compound  case  method  remark  energy of the proposed path's top relative to the gas-phase reactant [eV]
the reaction MoCl5* → MoCl4* + Cl* on Mo(321) precovered with 7.2 Cl per nm²  1.11 nm² cell  rev-vdW-DF2  this method missed its lab check on clean surfaces' barriers; the barrier may be too high, as the path starts above the reactants' lowest state; the layer rearranges into a higher form than its reference, and a lower one may exist; any barrier to entering the layer is left out; no saddle was found on the path  -2.67